DFT results

formula  symmetry  system  functional  remark  result
rhombohedral VZr3S8  R-3m  -  r²SCAN+D3(BJ)  -  energy of formation -1.62 eV per atom
orthorhombic Pd5V (100) surface  Cmmm  5.8 Å film  DFT (LDA)  -  density of states within about 0.2 eV of the Fermi level 1.165 states/eV per atom; largest spin moment on one atom 1.604 μB
Hf2Zr3S7Se3  -  V substituting for Hf (next to 2 S and 4 Se) in a sheet, 1 in 4  DFT-r2SCAN  -  electron affinity 5.91 eV
cubic K3TeH  Pm-3m  neutral vacant K site, 40-atom cell  SCAN+rVV10  -  net spin moment of the cell 0.999 μB; largest spin moment on one atom 0.059 μB
tetragonal uranium nitride chloride  P4/nmm  -  DFT-HSE06  doubtful  calculated band gap 0.68 eV
rhombohedral Nb4Ba5LiO15  R-3m  W incorporated on the Nb sublattice (3-fold site), 1 in 4  DFT-PBEsol  -  density of states within about 0.4 eV of the Fermi level 0.160 states/eV per atom
trigonal PtRh2Mg6  P-3m1  -  HSE12  -  density of states within about 0.4 eV of the Fermi level 0.205 states/eV per atom
monoclinic Zn2Hg3Mg2Te7  Cm  Sb incorporated on the Te sublattice (site 5 of 7), 4.76% Sb  DFT-r2SCAN  -  lattice constant a 19.85 Å; lattice constant b 4.495 Å; lattice constant c 11.11 Å; mean distance from the doped site to its 4 nearest neighbours 2.704 Å; change in volume per atom -0.171 %
hexagonal Ru2B3  P6_3/mmc  Hf incorporated on the Ru sublattice, 1 in 16  SG4  -  density of states within about 0.4 eV of the Fermi level 0.242 states/eV per atom
orthorhombic Pd6Ti2HfMg3  Cmmm  -  r²SCAN-L  -  density of states within about 0.4 eV of the Fermi level 0.842 states/eV per atom
angelellite (Fe4As2O11)  -  -  DFT-r2SCAN  not the ground state  calculated band gap 0.41 eV
Sc5GeTe4  I4/m  (100) surface, 18.2 Å film  DFT (LDA)  -  density of states within about 0.2 eV of the Fermi level 0.608 states/eV per atom